Computed values

| Formula | Symmetry | Case | Method | Remark | Result |
|---|---|---|---|---|---|
| monoclinic hafnium oxide | P2₁/c, No. 14 | As substitutional on O (As_O), most favourable atomic arrangement for each defect charge | DD-r2SCAN | not checked against measurements | relaxation volume (charge +1, Fermi level at the valence band top) 8.5 Å³; relaxation volume (charge +1, Fermi level at the conduction band bottom) 9.7 Å³; slope of the formation energy with tensile biaxial strain in the (001) plane (charge +1, Fermi level at the valence band top) -313 meV/%; slope of the formation energy with tensile strain under uniaxial stress along [100] (charge +1, Fermi level at the valence band top) -59 meV/% |
| 3C-silicon carbide | F4̄3m, No. 216 | interstitial Pd atom (Pdᵢ), at the global minimum of its migration energy profile | GGA-PBEsol | a rival form or path lies close; not checked against measurements | relaxation volume (charge 0) 17.4 Å³ |
| IGZO (InGaZnO₄) | P2/m, No. 10 | Ga vacancy paired with an interstitial H atom (V_Ga–Hᵢ), cation-ordered structure, lowest-energy configuration for each charge state | DD-r2SCAN | not checked against measurements | relaxation volume (charge -2, Fermi level at the valence band top) 1.3 Å³; relaxation volume (charge -2, Fermi level at the conduction band bottom) -6.1 Å³; slope of the formation energy with tensile biaxial strain in the (001) plane (charge -2, Fermi level at the valence band top) -173 meV/%; slope of the formation energy with tensile strain under uniaxial stress along [100] (charge -2, Fermi level at the valence band top) -26 meV/% |
| zinc-blende Si₀.₅Ge₀.₅ | - | interstitial Ga atom (Gaᵢ), ordered alloy, lowest-energy configuration along the migration path | HSE | not checked against measurements | relaxation volume (charge +1, Fermi level at the valence band top) 18.2 Å³; relaxation volume (charge +1, Fermi level at the conduction band bottom) 15.4 Å³ |
| B20 cobalt monosilicide | - | Co vacancy (V_Co) | r²SCAN | not checked against measurements | relaxation volume -2.6 Å³; slope of the formation energy with tensile biaxial strain in the (001) plane 49 meV/%; slope of the formation energy with tensile strain under uniaxial stress along [100] 18 meV/% |
| beta-gallium oxide | C2/m, No. 12 | Si substitutional on Ga paired with the Ga vacancy (Si_Ga–V_Ga), most favourable atomic arrangement for each defect charge | r²SCAN | not checked against measurements | relaxation volume (charge -2, Fermi level at the valence band top) -4.5 Å³; relaxation volume (charge -2, Fermi level at the conduction band bottom) -18.9 Å³; slope of the formation energy with tensile biaxial strain in the (001) plane (charge -2, Fermi level at the valence band top) 179 meV/%; slope of the formation energy with tensile strain under uniaxial stress along [100] (charge -2, Fermi level at the valence band top) -89 meV/% |
| nickel monosilicide (NiSi) | Pnma, No. 62 | H interstitial migration, H at the maximum of the energy profile for [010] diffusion, with 2 Ni and 1 Si as neighbors | r²SCAN | rough, from a coarse k-mesh | relaxation volume 4.5 Å³ |
| zircon-type hafnium silicate | - | Ge substitutional on Hf (Ge_Hf), most favourable atomic arrangement for each defect charge | HSE | not checked against measurements | relaxation volume (charge 0) -8.6 Å³; slope of the formation energy with tensile biaxial strain in the (001) plane (charge 0) 311 meV/%; slope of the formation energy with tensile strain under uniaxial stress along [100] (charge 0, minimum over orientations) 131 meV/%; slope of the formation energy with tensile strain under uniaxial stress along [100] (charge 0, maximum over orientations) 164 meV/% |
| cubic diamond (carbon) | - | substitutional Be (Be_C), most favourable atomic arrangement for each defect charge | HSE | - | relaxation volume (charge -1, Fermi level at the valence band top) 4.1 Å³; relaxation volume (charge -1, Fermi level at the conduction band bottom) 3.2 Å³; slope of the formation energy with tensile biaxial strain in the (001) plane (charge -1, Fermi level at the valence band top) -212 meV/%; slope of the formation energy with tensile strain under uniaxial stress along [110] (charge -1, Fermi level at the valence band top, minimum over orientations) -131 meV/%; slope of the formation energy with tensile strain under uniaxial stress along [110] (charge -1, Fermi level at the valence band top, maximum over orientations) -78 meV/% |
| α-quartz SiO2 | P3221 | interstitial Au, in its lowest form at each charge | r²SCAN | a doubtful state; not checked against measurements | relaxation volume (charge -1, Fermi level at the valence band top) 46.3 Å³; relaxation volume (charge -1, Fermi level at the conduction band bottom) 31.3 Å³; slope of the formation energy with tensile biaxial strain in the (001) plane (charge -1, Fermi level at the valence band top) -268 meV/%; slope of the formation energy with tensile strain under uniaxial stress along [100] (charge -1, Fermi level at the valence band top, minimum over orientations) -127 meV/%; slope of the formation energy with tensile strain under uniaxial stress along [100] (charge -1, Fermi level at the valence band top, maximum over orientations) -95 meV/% |
| monoclinic zirconia | P2₁/c, No. 14 | C substitutional on O paired with a C substitutional on O (C_O–C_O), most favourable atomic arrangement for each defect charge | HSE | not checked against measurements | relaxation volume (charge 0) 8.6 Å³; slope of the formation energy with tensile biaxial strain in the (001) plane (charge 0) -53 meV/%; slope of the formation energy with tensile strain under uniaxial stress along [100] (charge 0) 16 meV/% |
| tantalum nitride (TaN) | P6̄m2, No. 187 | H at a vacancy trap on the N sublattice, H coordinated by 6 Ta and 2 N | r²SCAN | rough, from a coarse k-mesh | relaxation volume 0.7 Å³ |
| beta-Si3N4 | P63/m | interstitial Ag, in its lowest form at each charge | HSE | not checked against measurements | relaxation volume (charge +1, Fermi level at the valence band top) 4.1 Å³; relaxation volume (charge +1, Fermi level at the conduction band bottom) 6.3 Å³; slope of the formation energy with tensile biaxial strain in the (001) plane (charge +1, Fermi level at the valence band top) -167 meV/%; slope of the formation energy with tensile strain under uniaxial stress along [100] (charge +1, Fermi level at the valence band top) -48 meV/% |
| silicon (Si) | - | substitutional B paired with substitutional Zn (B_Si–Zn_Si), most favourable atomic arrangement for each defect charge | DD-r2SCAN | the spin is unsure | relaxation volume (charge 0) -8.1 Å³; slope of the formation energy with tensile biaxial strain in the (001) plane (charge 0, minimum over orientations) 26 meV/%; slope of the formation energy with tensile biaxial strain in the (001) plane (charge 0, maximum over orientations) 82 meV/%; slope of the formation energy with tensile strain under uniaxial stress along [110] (charge 0, minimum over orientations) -20 meV/%; slope of the formation energy with tensile strain under uniaxial stress along [110] (charge 0, maximum over orientations) 44 meV/% |
| aluminum nitride (AlN) | - | interstitial H atom (Hᵢ), most favourable atomic arrangement for each defect charge | DD-r2SCAN | not checked against measurements | relaxation volume (charge +1, Fermi level at the valence band top) 5.2 Å³; relaxation volume (charge +1, Fermi level at the conduction band bottom) 12.3 Å³; slope of the formation energy with tensile biaxial strain in the (001) plane (charge +1, Fermi level at the valence band top) 9 meV/%; slope of the formation energy with tensile strain under uniaxial stress along [100] (charge +1, Fermi level at the valence band top) 3 meV/% |
| α-alumina | R3̄c, No. 167 | Si substitutional on Al paired with the O vacancy (Si_Al–V_O), most favourable atomic arrangement for each defect charge | DD-r2SCAN | not checked against measurements | relaxation volume (charge -1, Fermi level at the valence band top) 7.2 Å³; relaxation volume (charge -1, Fermi level at the conduction band bottom) -0.8 Å³; slope of the formation energy with tensile biaxial strain in the (001) plane (charge -1, Fermi level at the valence band top) -253 meV/%; slope of the formation energy with tensile strain under uniaxial stress along [100] (charge -1, Fermi level at the valence band top, minimum over orientations) -228 meV/%; slope of the formation energy with tensile strain under uniaxial stress along [100] (charge -1, Fermi level at the valence band top, maximum over orientations) 42 meV/% |
| gallium nitride (GaN) | - | N vacancy (V_N), most favourable atomic arrangement for each defect charge | r²SCAN | not checked against measurements | relaxation volume (charge 0) -1.6 Å³; slope of the formation energy with tensile biaxial strain in the (001) plane (charge 0) 55 meV/%; slope of the formation energy with tensile strain under uniaxial stress along [100] (charge 0, minimum over orientations) -4 meV/%; slope of the formation energy with tensile strain under uniaxial stress along [100] (charge 0, maximum over orientations) 63 meV/% |
| bixbyite yttrium oxide | - | Si substitutional on Y paired with the O vacancy (Si_Y–V_O), most favourable atomic arrangement for each defect charge | HSE | not checked against measurements | relaxation volume (charge +2, Fermi level at the valence band top) -12.3 Å³; relaxation volume (charge +2, Fermi level at the conduction band bottom) -3.0 Å³ |
| ordered Hf₀.₅Zr₀.₅O₂ | Pc, No. 7 | interstitial N atom (Nᵢ), ordered alloy, lowest-energy configuration along the migration path | HSE | a rival form or path lies close; not checked against measurements | relaxation volume (charge -3, Fermi level at the valence band top) 10.3 Å³; relaxation volume (charge -3, Fermi level at the conduction band bottom) 5.0 Å³ |
| fcc cobalt | - | substitutional Si (Si_Co) | GGA-PBEsol | the same calculation in RPBE missed its lab check | relaxation volume -0.7 Å³; slope of the formation energy with tensile biaxial strain in the (111) plane 14 meV/%; slope of the formation energy with tensile strain under uniaxial stress along [100] 3 meV/% |
| rutile tin dioxide | - | In substitutional on Sn paired with the O vacancy (In_Sn–V_O), most favourable atomic arrangement for each defect charge | DD-r2SCAN | not checked against measurements | relaxation volume (charge +1, Fermi level at the valence band top) 3.9 Å³; relaxation volume (charge +1, Fermi level at the conduction band bottom) 12.5 Å³; slope of the formation energy with tensile biaxial strain in the (001) plane (charge +1, Fermi level at the valence band top) -33 meV/%; slope of the formation energy with tensile strain under uniaxial stress along [100] (charge +1, Fermi level at the valence band top) -7 meV/% |